Li2TlMnBr6 (P-1), neutral Br vacancy (site 2 of 3), 30-atom cell, from the pure elements by WC (remark: doubtful: it includes the strain energy of another functional's geometry) -> formation enthalpy 1.20 eV
Ti2FeIr2CuAl2 (P-4m2), neutral Fe-on-Al antisite, 32-atom cell, from the pure elements by PET-OMat-S (machine-learned potential) -> formation enthalpy 1.71 eV